DFT results

We ran vdW-DF3-opt1 on the (100) tetragonal Tl4InBr5 surface in No. 87 (10.3 Å film) and found that its EA is 3.12 eV.

When a sheet of monoclinic W3MoS7Se in No. 6 (2 layers) is calculated with r2SCAN+D3(BJ) (remark: doubtful), the EA is 3.94 eV.

When the (010) orthorhombic In3Al2As4Sb surface in No. 44 (6.4 Å film) is calculated with r2SCAN, the EA is 4.70 eV.

We ran HSE06 on the (11-20) rhombohedral PbSnSe2 surface in No. 166 (8.5 Å film) and found that its EA is 3.44 eV.

When a sheet of TaGaOCl4 is calculated with r2SCAN+SOC, the EA is 5.00 eV.

We ran HSE06 on the (110) cubic TiRhAs surface in No. 216 (6.2 Å film) and found that its EA is 3.85 eV.

We ran HISS on the (010) surface of Cd5SSe2Te2 in Cm (6.6 Å film) and found that its EA is 3.64 eV.

We ran HSEsol on the (010) monoclinic AgHg2InS4 surface in No. 8 (4.1 Å film) and found that its EA is 3.77 eV.

We ran optB88-vdW on the (11-20) trigonal CsScMnBr6 surface in No. 149 (13.6 Å film) and found that its EA is 3.94 eV.

When the (110) surface of NaAlSe2 in I-42d (4.7 Å film) is calculated with PBEsol, the EA is 2.84 eV.

When the (100) surface of GaAl2As3 in Pmn21 (8.0 Å film) is calculated with LDA, the EA is 4.19 eV.

When the (11-20) surface of SrSbAsO6 in P312 (5.1 Å film) is calculated with HSEsol, the EA is 3.05 eV.

When the (11-20) rhombohedral InGa3N2As2 surface in No. 160 (3.6 Å film) is calculated with HSE12s+SOC, the EA is 3.54 eV.

We ran r2SCAN+SOC on the (010) monoclinic Cd4SSe3 surface in No. 12 (7.9 Å film) and found that its EA is 4.78 eV.

We ran optB88-vdW on a (001) film of CaSn2Te3 (about 13 Å thick ({110} on the underlying cubic axes), with S for the outermost Te) and found that its EA is 4.33 eV.

We ran LDA+U on the (110) cubic Cs2NaCrF6 surface in No. 225 (12.2 Å film) and found that its EA is 2.83 eV.